Formula  Symmetry  Case  Theory  Average DOS within approximately ±0.4 eV of the Fermi level [states/eV per atom]  Spin polarization near the Fermi level [%]  M_tot per cell [μB]  Maximum local spin moment [μB]
GaCoFeRu  F-43m  aluminum incorporated on the cobalt sublattice (Al_Co), 1-in-8 replacement  PBEsol  0.599  5.99  34.22  2.879